Simulation summary

Ir2GeB2 (I4/mmm) | DFT-HSE06 | electronic DOS in a window of about ±0.2 eV centered on the Fermi energy 0.260 states/eV per atom
Ag7Fe (I4/mmm, no. 139) | DFT-PBEsol (remark: doubtful) | electronic DOS in a window of about ±0.4 eV centered on the Fermi energy 0.689 states/eV per atom
Co2TaAl (P4/mmm) | rSCAN | ΔH_f -0.3 eV/atom
C2N2O (Cmce, no. 64) | HSE06+D3 (remark: doubtful: two programs disagree under rVV10) | length of lattice vector c 12.68 Å
Ni3Co2Fe2 (Cmmm, no. 65) | DFT-HSE06 (remark: doubtful: it includes the strain energy of another functional's geometry) | ΔH_f -0.1 eV/atom
ordered Ba0.75Sr0.25Mg (P4/mmm, no. 123), [001] axis strained uniaxially by +3% | DFT-r2SCAN | atomic volume 41 Å3/atom
ordered Si2.5Sn1.5C (Cm, no. 8), [010] axis strained uniaxially by +1% | DFT-r2SCAN (remark: doubtful: the k-mesh, or the interpolation on it, may be too coarse) | shortest Si nearest-neighbour distance 1.800 Å | longest Si–neighbour distance in the first coordination sphere 2.747 Å | mean transverse normal strain -0.354 %
HfCuLa3Se7 (P63, no. 173) | DFT-PBEsol (remark: doubtful: it relaxed to a cell whose proportions differ from the given one's by over 8%) | atomic volume 25 Å3/atom